compound	system	method	result
product adduct in the gas-phase ligand-exchange reaction of MoF₅ with SiH₂Cl₂ to give MoHF₄ and SiHCl₂F	multiplicity = 2	ωB97X-D3(BJ)	Mo-F distance (bond that the reaction breaks) 2.60 Å; Mo-F Mayer bond order (bond that the reaction breaks) 0.09; Si-H distance (bond that the reaction breaks) 5.35 Å; Si-H Mayer bond order (bond that the reaction breaks) 0.00; Mo-H distance (bond that the reaction forms) 1.65 Å; Mo-H Mayer bond order (bond that the reaction forms) 0.97
the gas-phase protolysis MoO2F2 + H2O2 → MoO2(OOH)F + HF	-	ωB97X-D3(BJ)	Mo-F distance (reacting bond in the first reactant) 1.84 Å; Mo-F Mayer bond order (reacting bond in the first reactant) 0.82; Hirshfeld charge on the Mo in the first reactant 1.10 e; H-O distance (reacting bond in the second reactant) 0.97 Å; H-O Mayer bond order (reacting bond in the second reactant) 0.98